Simulation summary

When zinc- and titanium-codoped wurtzite GaN, with 12.5% and 12.5% of cation sites occupied, respectively (stress-free, one quasi-random Ga36Zn6Ti6N48 cell, single domain) is calculated with LDA (remark: the same calculation in r2SCAN+rVV10 missed its lab check), the piezoelectric constant d33 is 4.7 pm/V, the piezoelectric constant d31 is -2.2 pm/V, the piezoelectric constant d15 is -3.2 pm/V and the piezoelectric constant d33,f of a clamped film (along c) is 3.15 pm/V.

When AlN (wurtzite), Lu content 25% of cation sites (stress-free, one quasi-random Al36Lu12N48 cell, single domain) is calculated with HSE06 (remark: the same calculation in r2SCAN+rVV10 missed its lab check), the piezoelectric constant d33 is 12.8 pm/V, the piezoelectric constant d31 is -5.2 pm/V, the piezoelectric constant d15 is -3.3 pm/V and the piezoelectric constant d33,f of a clamped film (along c) is 7.81 pm/V.

When GaN (wurtzite), Sc content 16.7% of cation sites (stress-free, one quasi-random Ga40Sc8N48 cell, single domain) is calculated with r²SCAN (remark: the same calculation in r2SCAN+rVV10 missed its lab check), the piezoelectric constant d33 is 5.4 pm/V, the piezoelectric constant d31 is -2.4 pm/V, the piezoelectric constant d15 is -3.1 pm/V and the piezoelectric constant d33,f of a clamped film (along c) is 3.67 pm/V.

We ran r2SCAN+rVV10 on wurtzite Al0.75Sc0.25N with Y on 4.17% of the cation sites (stress-free, one quasi-random Al34Sc12Y2N48 cell, single domain) (remark: this method missed its lab check) and found that its piezoelectric constant d33 is 15.7 pm/V, its piezoelectric constant d31 is -6.0 pm/V, its piezoelectric constant d15 is -3.0 pm/V and its piezoelectric constant d33,f of a clamped film (along c) is 9.32 pm/V.

When magnesium- and germanium-codoped wurtzite AlN, with 4.17% and 4.17% of cation sites occupied, respectively (stress-free, one quasi-random Al44Mg2Ge2N48 cell, single domain) is calculated with LDA (remark: the same calculation in r2SCAN+rVV10 missed its lab check), the piezoelectric constant d33 is 6.0 pm/V, the piezoelectric constant d31 is -2.5 pm/V, the piezoelectric constant d15 is -3.3 pm/V and the piezoelectric constant d33,f of a clamped film (along c) is 4.45 pm/V.

When the polar Pca2₁ phase of HfO2 with 6.25 cat.% Mg and 12.5 cat.% Ta (stress-free, one quasi-random Hf26Ta4Mg2O64 cell, single domain, axis 1 the long one and 3 along the polarization as counted from fluorite) is calculated with r²SCAN (remark: not checked against measurements), the piezoelectric constant d33 is -1.7 pm/V, the piezoelectric constant d31 is -6.4 pm/V, the piezoelectric constant d32 is -1.5 pm/V, the piezoelectric constant d15 is -4.5 pm/V, the piezoelectric constant d24 is 6.5 pm/V and the piezoelectric constant d33,f of a clamped film (along c) is -3.61 pm/V.

We ran LDA on (C, O)-codoped wurtzite AlN (2.08% and 2.08% of anion sites, respectively) (stress-free, Al48CN46O cell, single domain) (remark: the same calculation in r2SCAN+rVV10 missed its lab check) and found that its piezoelectric constant d33 is 5.8 pm/V, its piezoelectric constant d31 is -2.5 pm/V, its piezoelectric constant d15 is -3.0 pm/V and its piezoelectric constant d33,f of a clamped film (along c) is 4.24 pm/V.

When Y,Ga-codoped polar orthorhombic (Pca2_1) Hf0.5Zr0.5O2 with Y on 3.12% and Ga on 3.12% of the cation sites and compensating vacancies on 1.56% of the O sites (stress-free, one quasi-random Hf15Zr15YGaO63 cell, single domain, axis 1 the long one and 3 along the polarization as counted from fluorite) is calculated with r²SCAN (remark: not checked against measurements), the piezoelectric constant d33 is -1.3 pm/V, the piezoelectric constant d31 is -3.5 pm/V, the piezoelectric constant d32 is -2.1 pm/V, the piezoelectric constant d15 is -3.0 pm/V, the piezoelectric constant d24 is 9.3 pm/V and the piezoelectric constant d33,f of a clamped film (along c) is -2.91 pm/V.